Computed values

* V_O–Cl complex near the o-HfO2(100)/a-SiO2 interface, located 0.3 Å inside the orthorhombic HfO2 layer from interface 1: HISS (remark: one site in one model; includes a wider rearrangement of the stack; not checked against measurements) passivation ΔE (exothermic negative) for atom exchange with Cl2 molecules, Fermi level at mid-gap in orthorhombic HfO2 -1.06 eV, passivation reaction energy (negative if exothermic) from HCl, releasing 1/2 H2 (Fermi level at mid-gap of orthorhombic HfO2) -0.04 eV
* HF/H3O⁺ cleavage of the Si–H bond of the silicon model cluster Si(SiH3)2(OH)–H in water, microsolvated by 3 additional H2O, c(preassociated etchant) = 1 mol/L, competing associative path, not the lowest path found: DLPNO-CCSD(T)/CBS//B3LYP-D4 plus ωB97M-V/SMD solvation (remark: this method missed its lab check) overall free-energy barrier ΔG‡ (25 °C, largest climb from the reactants or any earlier minimum) 80.8 kJ mol⁻¹
* pristine GaN(10-10), F atom (bonded to Mo, and to Ga of the surface; F-Mo 2.10 Å, F-surface Ga 1.95 Å) of intact adsorbed MoF6, coverage 1.01 × 10¹⁴ cm⁻²: r²SCAN on r²SCAN+rVV10 geometries F Bader charge (ground state) -0.71 e, QTAIM charge of F in the presence of the core hole, including the hole's charge -0.02 e, increase in the adsorbate's Bader electron population with the core hole (an overestimate of the charge transfer) 0.28
* pristine RuAl(110), Co atom (bonded to 5 C, and to 2 Al and 2 Ru of the surface) of intact adsorbed CoCp2, coverage 1.00 × 10¹⁴ cm⁻²: r²SCAN ΔSCF on r²SCAN+rVV10 geometries (remark: its lab check passed, but had no case like this; partly dissociated, with a bond stretched by over 18%; may be in another magnetic state; its calibration, in a metal, may not carry over; at best metastable, as a reacted form is lower; less sure for a transition metal in a compound) Co 2p3/2 BE (vs. E_F, one-point calibration to experiment) 777.89 eV